compound & space group & system & theory & shortest Cl-Ta distance [Å] & distance of Cl from the nearest ideal C site (a vacated one) [Å] & length of Cl's hop [Å] \\
\hline
Ta$_{2}$AlC & #194 & Cl interstitial migration, at the highest saddle for 3D diffusion, Cl coordinated by 3 Ta, host C displaced off lattice sites & r2SCAN & 2.21 & 1.18 & 2.45 \\